DFT results

Calculations on Ba2ZnSO6 (Fm-3m) with HSE06 yield a calculated band gap of 1.2 eV.
Calculations on GeIn3SbSe7 (No. 156) with LDA (remark: doubtful: the gap is so narrow that the bands may be crossed or inverted) yield a calculated band gap of 0.1 eV.
With HSE06@PBE, we obtain for Zn2SnGeO6 (R3) (-0.8% biaxial strain in the (10-10) plane) a calculated band gap of 3.3 eV.
With HSE06, we obtain for cubic BAs (F-43m) (+1.12% shear strain between [110] and [001]) a calculated band gap of 1.9 eV. In experiments on unstrained BAs (zincblende, F-43m), the band gap is 1.82 eV.
With revPBE, we obtain for In2Ga2AsSb3 (No. 160) a calculated band gap of 0.0 eV.
Calculations on PbSiC2 (No. 164) (lattice fixed to that of GeSiC2) with LDA yield a calculated band gap of 0.0 eV.
With LDA, we obtain for ordered FeSe0.5Te0.5 (No. 187) a calculated band gap of 0.0 eV.
With WC, we obtain for GeTe (No. 194) a calculated band gap of 0.3 eV. Experiment gives GeTe (amorphous) an optical gap of 0.52 eV (298 K, photon energy where absorption coefficient is 100 cm-1).